Simulation summary

Formula; Space group; Functional; Result
MgNpO₈Pb₂; Cmmm, no. 65; r2SCAN meta-GGA; ΔE_f -2.0 eV atom⁻¹
Ca2PdAu; P21/m; r2SCAN meta-GGA; ρλ product along the least favorable axis 30.5 ×10⁻¹⁶ Ω m²
Ge₂Nb₂Ru₃; R3m, no. 160; r2SCAN meta-GGA; calculated smallest valence-to-conduction band separation at the same k-point 0.89 eV
Ba₂HO₆Ru; Cm, no. 8; HSE06 hybrid DFT; calculated band gap 1.4 eV